Calculated properties

Within PBEsol, rhombohedral GeTe (remark: doubtful: two programs disagree under PBEsol) is found to have a mean lattice thermal conductivity at 300 K of 4.221 W/(m K), a lattice thermal conductivity across the c axis at 300 K of 4.554 W/(m K) and a mean lattice thermal conductivity at 300 K with a single isotope of each element of 4.327 W/(m K). Experiment gives it a thermal conductivity of 8 W/(m K) (300 K).
MgScTa (space group P3m1, No. 156) was studied in r2SCAN, where its phonon-limited resistivity at 300 K equals 53 μΩ cm.
Within r²SCAN+D3(BJ), TlGaSSe (space group R3m, No. 160) is found to have a density of 6.240 g/cm³, a mean distance to the nearest neighbour of 2.522 Å, a lattice constant a of 3.832 Å, a lattice constant c of 48.36 Å and a mean distance from the Tl site to its 4 nearest neighbours of 2.621 Å.
Nb₄Co₃Ir₅ (space group P2/m, No. 10) was studied in r2SCAN, where its magnetic moment equals 0.5 μB per atom.
Ti₂S (space group P3̄m1, No. 164) (at the lattice parameters of Zr₂S) was studied in optB88-vdW, where its calculated band gap equals 0.0 eV. Measurements on unstrained Ti2S (Pnnm) find a band gap of 0 eV (metallic, no gap).
KLi₂As (space group R3̄m, No. 166) was studied in PBEsol+D3 (remark: doubtful: it includes the strain energy of another functional's geometry), where its formation energy equals -0.6 eV per atom.
InBiO₄ (space group Cmmm, No. 65) was studied in r²SCAN+D3(BJ), where its formation energy equals -1.3 eV per atom.
Within r2SCAN, ordered Ba₀.₅Sr₀.₅Ag₂GeSi (space group Amm2, No. 38) ((001) biaxial strain, ε = +3%) is found to have a lattice constant a of 6.564 Å, a lattice constant b of 6.579 Å, a lattice constant c of 10.36 Å, a density of 6.371 g/cm³, a mean distance to the nearest neighbour of 2.711 Å and a shortest distance from Ba to its first shell of neighbours of 3.474 Å.